DFT results

We ran harmonic transition-state theory on rev-vdW-DF2 on the reaction Rh(hfac)(CO)2* → Rh(CO)2* + hfac* on Rh(211) precovered with 1.1 hfac per nm² (1.78 nm² cell, hfac: hexafluoroacetylacetonate) (remark: this method missed its lab check on clean surfaces' barriers; DFT didn't follow the whole path; may be too fast, as any rise to the separated fragments isn't counted) and found that its base-10 logarithm of the forward reaction rate constant in s⁻¹ at 200 °C is -3.2, its base-10 logarithm of the forward reaction rate constant in s⁻¹ at 300 °C is -0.2, its base-10 logarithm of the forward reaction rate constant in s⁻¹ at 400 °C is 1.8 and its log10 of the reactive uptake coefficient at 300 °C, excluding site blocking by the layer is 0.0. When the reaction Ti(N(CH3)2)2Cl2* → Ti(N(CH3)2)2Cl* + Cl* on Al-terminated γ-TiAl(110) precovered with 7.3 CH3 per nm² (1.37 nm² cell) is calculated with harmonic transition-state theory on RPBE//rev-vdW-DF2 (remark: the surface itself rearranges; the layer rearranges into a lower form than its reference; an adsorbed state may be short-lived; the barrier may be far too high, as the path may not begin at the reactant's lowest pose; counts from the reactant's rearranged layer; may be too fast, as any rise to the separated fragments isn't counted; the reactant is unbound in this method, so this means little), the base-10 logarithm of the forward reaction rate constant in s⁻¹ at 200 °C is -3.8, the base-10 logarithm of the forward reaction rate constant in s⁻¹ at 300 °C is -1.1 and the base-10 logarithm of the forward reaction rate constant in s⁻¹ at 400 °C is 0.8. We ran harmonic transition-state theory on rev-vdW-DF2 on the reaction HI* → H* + I* on Ru(0001) precovered with 1.9 chd per nm² (1.59 nm² cell, chd: 1,3-cyclohexadiene) (remark: this method missed its lab check on clean surfaces' barriers; the saddle is mainly another motion than the bond's breaking) and found that its base-10 logarithm of the forward reaction rate constant in s⁻¹ at 200 °C is 13.0, its base-10 logarithm of the forward reaction rate constant in s⁻¹ at 300 °C is 13.1, its base-10 logarithm of the forward reaction rate constant in s⁻¹ at 400 °C is 13.1 and its log10 of the backward rate constant in site⁻¹ s⁻¹ at 300 °C and unit coverages is -6.6. We ran harmonic transition-state theory on RPBE//rev-vdW-DF2 on the reaction MoP* → Mo* + P* on Mo/N-terminated β-Mo2N(001) and found that its base-10 logarithm of the forward reaction rate constant in s⁻¹ at 200 °C is 7.0, its base-10 logarithm of the forward reaction rate constant in s⁻¹ at 300 °C is 8.0, its base-10 logarithm of the forward reaction rate constant in s⁻¹ at 400 °C is 8.7 and its log10 of the backward rate constant in site⁻¹ s⁻¹ at 300 °C and unit coverages is 8.4. When loss of one Cl atom from adsorbed Al(CH<sub>3</sub>)<sub>3</sub>Cl to the surface, forming Al(CH<sub>3</sub>)<sub>3</sub>* and Cl*, on Al-terminated Ni<sub>2</sub>Al<sub>3</sub>(10-11) is calculated with harmonic transition-state theory on RPBE//rev-vdW-DF2 (remark: the saddle has no imaginary mode on a rigid slab; an earlier saddle may be higher), the base-10 logarithm of the forward reaction rate constant in s⁻¹ at 200 °C is 6.3, the base-10 logarithm of the forward reaction rate constant in s⁻¹ at 300 °C is 7.2, the base-10 logarithm of the forward reaction rate constant in s⁻¹ at 400 °C is 7.8 and the log10 of the backward rate constant in site⁻¹ s⁻¹ at 300 °C and unit coverages is 5.4. When the dissociation of adsorbed Co(CO)<sub>2</sub> into adsorbed Co(CO) and CO on mixed Al/Co-terminated CoAl(110) precovered with 13.2 aluminum atoms per nm² (0.91 nm² cell) is calculated with harmonic transition-state theory on r²SCAN+rVV10//rev-vdW-DF2 (remark: the same calculation in rev-vdW-DF2 missed its lab check on clean surfaces' barriers; the slab's lower magnetic state isn't used), the base-10 logarithm of the forward reaction rate constant in s⁻¹ at 200 °C is 6.2, the base-10 logarithm of the forward reaction rate constant in s⁻¹ at 300 °C is 7.4, the base-10 logarithm of the forward reaction rate constant in s⁻¹ at 400 °C is 8.2 and the log10 of the backward rate constant in site⁻¹ s⁻¹ at 300 °C and unit coverages is 2.4. When the elementary step CH<sub>3</sub>CH(CH<sub>3</sub>)NCHCH<sub>3</sub>* → CH<sub>3</sub>CH(CH<sub>3</sub>)NCCH<sub>3</sub>* + H* on the Al/Cu-terminated η2-CuAl(001) surface, with cell axes ordered b < c < a is calculated with harmonic transition-state theory on RPBE//rev-vdW-DF2, the base-10 logarithm of the forward reaction rate constant in s⁻¹ at 200 °C is 10.8, the base-10 logarithm of the forward reaction rate constant in s⁻¹ at 300 °C is 11.3, the base-10 logarithm of the forward reaction rate constant in s⁻¹ at 400 °C is 11.6, the log10 of the backward rate constant in site⁻¹ s⁻¹ at 300 °C and unit coverages is 8.6 and the log10 of the reactive uptake coefficient per gas-surface collision at T = 300 °C is -4.0. We ran harmonic transition-state theory on optB88-vdW//rev-vdW-DF2 on the reaction Ir(acac)3* → Ir(acac)2* + acac* on Ir(111) precovered with 3.7 CO per nm² (1.61 nm² cell, acac: acetylacetonate) (remark: the same calculation in rev-vdW-DF2 missed its lab check on clean surfaces' barriers; DFT didn't follow the whole path; may be too fast, as any rise to the separated fragments isn't counted) and found that its base-10 logarithm of the forward reaction rate constant in s⁻¹ at 200 °C is -0.6, its base-10 logarithm of the forward reaction rate constant in s⁻¹ at 300 °C is 1.8 and its base-10 logarithm of the forward reaction rate constant in s⁻¹ at 400 °C is 3.6. When CH<sub>3</sub>CH* dissociation to CH<sub>3</sub>* + CH* on NiAl(100)-Al is calculated with harmonic transition-state theory on rev-vdW-DF2 (remark: this method missed its lab check on barriers), the base-10 logarithm of the forward reaction rate constant in s⁻¹ at 200 °C is -6.6, the base-10 logarithm of the forward reaction rate constant in s⁻¹ at 300 °C is -3.1, the base-10 logarithm of the forward reaction rate constant in s⁻¹ at 400 °C is -0.6 and the log10 of the backward rate constant in site⁻¹ s⁻¹ at 300 °C and unit coverages is -8.4. We ran harmonic transition-state theory on rev-vdW-DF2 on the dissociation of adsorbed CH<sub>2</sub>C(CH<sub>2</sub>)N into adsorbed CH<sub>2</sub>CN and CH<sub>2</sub> on mixed Ni/Si-terminated NiSi(111) precovered with 2.6 nickel atoms per nm² (1.16 nm² cell) (remark: this method missed its lab check on clean surfaces' barriers; the barrier may be too low, as DFT didn't follow the whole path) and found that its base-10 logarithm of the forward reaction rate constant in s⁻¹ at 200 °C is -2.1, its base-10 logarithm of the forward reaction rate constant in s⁻¹ at 300 °C is 0.7, its base-10 logarithm of the forward reaction rate constant in s⁻¹ at 400 °C is 2.6 and its log10 of the backward rate constant in site⁻¹ s⁻¹ at 300 °C and unit coverages is 2.3. We ran harmonic transition-state theory on rev-vdW-DF2 on the reaction Al(CH<sub>3</sub>)<sub>2</sub>Cl* → Al(CH<sub>3</sub>)Cl* + CH<sub>3</sub>* on Al/Sc-terminated Al<sub>3</sub>Sc(111) precovered with 8.6 CH<sub>3</sub> per nm² (1.16 nm² cell) (remark: this method missed its lab check on clean surfaces' barriers; may be too fast, as any rise to the separated fragments isn't counted) and found that its base-10 logarithm of the forward reaction rate constant in s⁻¹ at 200 °C is -12.1, its base-10 logarithm of the forward reaction rate constant in s⁻¹ at 300 °C is -8.1, its base-10 logarithm of the forward reaction rate constant in s⁻¹ at 400 °C is -5.2 and its log10 of the reactive uptake coefficient at 300 °C, excluding site blocking by the layer is -20.1. When TiCl<sub>4</sub>_ads + Si_ads → TiCl<sub>3</sub>_ads + SiCl_ads on (Si,Ti)-terminated Ti<sub>5</sub>Si<sub>3</sub>(0001) is calculated with harmonic transition-state theory on rev-vdW-DF2 (remark: this method missed its lab check on barriers; the program warned about an electronic state; only an estimate, as no saddle converged), the log10 of the forward rate constant in site⁻¹ s⁻¹ at 200 °C and unit coverages is 6.6, the log10 of the forward rate constant in site⁻¹ s⁻¹ at 300 °C and unit coverages is 7.7, the log10 of the forward rate constant in site⁻¹ s⁻¹ at 400 °C and unit coverages is 8.5 and the log10 of the backward rate constant in site⁻¹ s⁻¹ at 300 °C and unit coverages is -0.2. We ran harmonic transition-state theory on optB88-vdW//rev-vdW-DF2 on Ni(CH<sub>2</sub>CHCH<sub>2</sub>)<sub>2</sub>* scission to Ni(CH<sub>2</sub>CHCH<sub>2</sub>)(CH<sub>2</sub>CCH<sub>2</sub>)* + H* over Ni-terminated δ-phase Ni<sub>2</sub>Si (100) (lattice axes b < a < c) carrying 2.9 preadsorbed CH<sub>2</sub>CHCH<sub>2</sub> per nm² (1.05 nm² cell) (remark: the same calculation in rev-vdW-DF2 missed its lab check on clean surfaces' barriers; the layer rearranges into a higher form than its reference, and a lower one may exist; may be too fast, as any rise to the separated fragments isn't counted) and found that its base-10 logarithm of the forward reaction rate constant in s⁻¹ at 200 °C is -0.7, its base-10 logarithm of the forward reaction rate constant in s⁻¹ at 300 °C is 1.6, its base-10 logarithm of the forward reaction rate constant in s⁻¹ at 400 °C is 3.2 and its log10 of the reactive uptake coefficient at 300 °C, excluding site blocking by the layer is -8.7. When the dissociation of adsorbed AlH(CH<sub>3</sub>)<sub>2</sub> into adsorbed AlH(CH<sub>3</sub>) and CH<sub>3</sub> on Al-terminated RuAl(100) with 5.6 preadsorbed Cl atoms per nm² (1.07 nm² cell) is calculated with harmonic transition-state theory on rev-vdW-DF2 (remark: this method missed its lab check on clean surfaces' barriers; the barrier may be too high, as the path starts above the reactants' lowest state; the search may have missed a lower arrangement of the layer; no saddle was found on the path), the base-10 logarithm of the forward reaction rate constant in s⁻¹ at 200 °C is 5.4, the base-10 logarithm of the forward reaction rate constant in s⁻¹ at 300 °C is 6.9, the base-10 logarithm of the forward reaction rate constant in s⁻¹ at 400 °C is 8.0, the log10 of the backward rate constant in site⁻¹ s⁻¹ at 300 °C and unit coverages is 6.6 and the log10 of the reactive uptake coefficient at 300 °C, excluding site blocking by the layer is 0.0. When the reaction H2* → 2 H* on Al/Ir-terminated IrAl(110) precovered with 4.9 I per nm² (1.02 nm² cell) is calculated with harmonic transition-state theory on r²SCAN+rVV10//rev-vdW-DF2 (remark: the same calculation in rev-vdW-DF2 missed its lab check on clean surfaces' barriers; it may split as it lands), the base-10 logarithm of the forward reaction rate constant in s⁻¹ at 200 °C is 0.1, the base-10 logarithm of the forward reaction rate constant in s⁻¹ at 300 °C is 1.9 and the base-10 logarithm of the forward reaction rate constant in s⁻¹ at 400 °C is 3.1. We ran harmonic transition-state theory on rev-vdW-DF2 on the reaction MoCp(CO)2(NO)* → MoCp(CO)2* + NO* on Mo(110) precovered with 4.6 NH per nm² (1.75 nm² cell) (remark: this method missed its lab check on clean surfaces' barriers; an adsorbed state may be short-lived; the saddle has no imaginary mode on a rigid slab; a lower path, on which other bonds change too, may exist; may be too fast, as any rise to the separated fragments isn't counted) and found that its base-10 logarithm of the forward reaction rate constant in s⁻¹ at 200 °C is 4.4, its base-10 logarithm of the forward reaction rate constant in s⁻¹ at 300 °C is 5.8 and its base-10 logarithm of the forward reaction rate constant in s⁻¹ at 400 °C is 6.8. We ran harmonic transition-state theory on rev-vdW-DF2 on CH<sub>2</sub>CCC* → CHCCC* + H* on the Sc/Si-terminated ScSi(010) surface (lattice constants c < a < b) (remark: this method missed its lab check on barriers) and found that its base-10 logarithm of the forward reaction rate constant in s⁻¹ at 200 °C is 3.2, its base-10 logarithm of the forward reaction rate constant in s⁻¹ at 300 °C is 4.9, its base-10 logarithm of the forward reaction rate constant in s⁻¹ at 400 °C is 6.2 and its log10 of the backward rate constant in site⁻¹ s⁻¹ at 300 °C and unit coverages is 7.2. When the decomposition of Si<sub>2</sub>H<sub>6</sub>* to SiH<sub>3</sub>SiH<sub>2</sub>* + H* over silicon-terminated tetragonal MoSi<sub>2</sub>(112) with preadsorbed fluorine (16.9 atoms/nm²) (1.24 nm² cell) is calculated with harmonic transition-state theory on RPBE//rev-vdW-DF2 (remark: the surface itself rearranges; the layer has a lower arrangement that the search missed; the layer rearranges into a higher form than its reference, and a lower one may exist; may include a further rebuilding of the surface; the reactant is unbound in this method, so this means little), the base-10 logarithm of the forward reaction rate constant in s⁻¹ at 200 °C is -8.6, the base-10 logarithm of the forward reaction rate constant in s⁻¹ at 300 °C is -5.1 and the base-10 logarithm of the forward reaction rate constant in s⁻¹ at 400 °C is -2.7. We ran harmonic transition-state theory on RPBE//rev-vdW-DF2 on the reaction H2* + Cl* → HCl* + H* on Si-terminated tetragonal WSi2(112) precovered with 8.0 Cl per nm² (1.24 nm² cell) (remark: the surface itself rearranges; the layer rearranges into a lower form than its reference; the layer has a lower arrangement that the search missed; the barrier may be too high, as the path starts above the reactants' lowest state; may include a further rebuilding of the surface; DFT didn't follow the whole path) and found that its log10 of the forward rate constant in site⁻¹ s⁻¹ at 200 °C and unit coverages is -9.5, its log10 of the forward rate constant in site⁻¹ s⁻¹ at 300 °C and unit coverages is -6.3 and its log10 of the forward rate constant in site⁻¹ s⁻¹ at 400 °C and unit coverages is -4.1. We ran harmonic transition-state theory on rev-vdW-DF2 on the reaction AlI3* → AlI2* + I* on Al-terminated θ-CuAl2(001) precovered with 3.8 (Cp) per nm² (1.83 nm² cell) (remark: this method missed its lab check on clean surfaces' barriers; the surface itself rearranges; the search may have missed a lower arrangement of the layer; no saddle, and the path may rise further; may be too fast, as any rise to the separated fragments isn't counted) and found that its base-10 logarithm of the forward reaction rate constant in s⁻¹ at 200 °C is -6.0, its base-10 logarithm of the forward reaction rate constant in s⁻¹ at 300 °C is -2.9 and its base-10 logarithm of the forward reaction rate constant in s⁻¹ at 400 °C is -0.7. We ran harmonic transition-state theory on optB88-vdW//rev-vdW-DF2 on the reaction CoH(PF3)2* → Co(PF3)2* + H* on Co/Si-terminated CoSi2(110) (remark: the same calculation in rev-vdW-DF2 missed its lab check on barriers) and found that its base-10 logarithm of the forward reaction rate constant in s⁻¹ at 200 °C is 9.9, its base-10 logarithm of the forward reaction rate constant in s⁻¹ at 300 °C is 10.5, its base-10 logarithm of the forward reaction rate constant in s⁻¹ at 400 °C is 11.0 and its log10 of the backward rate constant in site⁻¹ s⁻¹ at 300 °C and unit coverages is 11.0. When the reaction Ta(NH)Br3* + H* → Ta(NH)Br2* + HBr* on N-terminated ε-TaN(10-11) is calculated with harmonic transition-state theory on RPBE//rev-vdW-DF2 (remark: the path's real top is probably higher; only an estimate, as no saddle converged), the log10 of the forward rate constant in site⁻¹ s⁻¹ at 200 °C and unit coverages is -0.8, the log10 of the forward rate constant in site⁻¹ s⁻¹ at 300 °C and unit coverages is 1.8, the log10 of the forward rate constant in site⁻¹ s⁻¹ at 400 °C and unit coverages is 3.6 and the log10 of the backward rate constant in site⁻¹ s⁻¹ at 300 °C and unit coverages is 12.3. We ran harmonic transition-state theory on RPBE//rev-vdW-DF2 on CH<sub>2</sub>C(O)CHC(O)O(a) → CH<sub>2</sub>C(O)CHCO(a) + O(a) on the Pt(111) facet and found that its base-10 logarithm of the forward reaction rate constant in s⁻¹ at 200 °C is -2.9, its base-10 logarithm of the forward reaction rate constant in s⁻¹ at 300 °C is -0.1, its base-10 logarithm of the forward reaction rate constant in s⁻¹ at 400 °C is 1.8 and its log10 of the backward rate constant in site⁻¹ s⁻¹ at 300 °C and unit coverages is 2.9. When the reaction Si2H6* → SiH3SiH2* + H* on Si-terminated IrSi(011) (axes b < a < c) precovered with 8.9 Cl per nm² (1.57 nm² cell) is calculated with harmonic transition-state theory on optB88-vdW//rev-vdW-DF2 (remark: the same calculation in rev-vdW-DF2 missed its lab check on clean surfaces' barriers), the base-10 logarithm of the forward reaction rate constant in s⁻¹ at 200 °C is 2.0, the base-10 logarithm of the forward reaction rate constant in s⁻¹ at 300 °C is 3.3, the base-10 logarithm of the forward reaction rate constant in s⁻¹ at 400 °C is 4.3, the log10 of the backward rate constant in site⁻¹ s⁻¹ at 300 °C and unit coverages is -3.7 and the log10 of the reactive uptake coefficient at 300 °C, excluding site blocking by the layer is -8.0. We ran harmonic transition-state theory on RPBE//rev-vdW-DF2 on the dissociation of adsorbed SiI<sub>3</sub>OCH<sub>3</sub> into adsorbed SiI<sub>2</sub>OCH<sub>3</sub> and adsorbed I on the Si-terminated (021) surface of ZrSi<sub>2</sub> (c < a < b setting) (remark: the reactant is unbound in this method, so this means little) and found that its base-10 logarithm of the forward reaction rate constant in s⁻¹ at 200 °C is 10.3, its base-10 logarithm of the forward reaction rate constant in s⁻¹ at 300 °C is 10.8 and its base-10 logarithm of the forward reaction rate constant in s⁻¹ at 400 °C is 11.1. We ran harmonic transition-state theory on r²SCAN+rVV10//rev-vdW-DF2 on SiHCl<sub>3</sub>* → SiCl<sub>3</sub>* + H* on the Si-terminated MnP-type RhSi(011) surface (b < a < c setting) with 12.6 Si nm⁻² preadsorbed (1.58 nm² cell) (remark: the same calculation in rev-vdW-DF2 missed its lab check on clean surfaces' barriers; the search may have missed a lower arrangement of the layer; may be too fast, as any rise to the separated fragments isn't counted) and found that its base-10 logarithm of the forward reaction rate constant in s⁻¹ at 200 °C is 8.9, its base-10 logarithm of the forward reaction rate constant in s⁻¹ at 300 °C is 9.5, its base-10 logarithm of the forward reaction rate constant in s⁻¹ at 400 °C is 9.8 and its log10 of the reactive uptake coefficient per gas-surface collision at T = 300 °C is -2.9. When the reaction TiCp2(NH)* + H* → TiCp(NH)* + CpH* on N/Ti-terminated TiN(100) is calculated with harmonic transition-state theory on RPBE//rev-vdW-DF2 (remark: only an estimate, as no saddle converged), the log10 of the forward rate constant in site⁻¹ s⁻¹ at 200 °C and unit coverages is 10.5, the log10 of the forward rate constant in site⁻¹ s⁻¹ at 300 °C and unit coverages is 11.1, the log10 of the forward rate constant in site⁻¹ s⁻¹ at 400 °C and unit coverages is 11.5 and the log10 of the backward rate constant in site⁻¹ s⁻¹ at 300 °C and unit coverages is 10.8. When the reaction Hf(HCl)Cp(NH)Cl* → HfCp(NH)Cl* + HCl* on Hf/N-terminated HfN(100) is calculated with harmonic transition-state theory on optB88-vdW//rev-vdW-DF2 (remark: the same calculation in rev-vdW-DF2 missed its lab check on barriers; only an estimate, as no saddle converged; a reactant or product has no intact minimum), the base-10 logarithm of the forward reaction rate constant in s⁻¹ at 200 °C is 10.7, the base-10 logarithm of the forward reaction rate constant in s⁻¹ at 300 °C is 11.0 and the base-10 logarithm of the forward reaction rate constant in s⁻¹ at 400 °C is 11.2.